Task: estimate the rVV10 result for CdSn5S6 (Pm) (-1.5% (010) biaxial strain).
Answer: mean atomic volume 24.6 Å3/atom

Task: estimate the PET-OMat-S (machine-learned potential) result for Mn7FeNi8 (Fmmm).
Answer: min. optical phonon freq. at Γ (imag. as negative) 102.0 cm^-1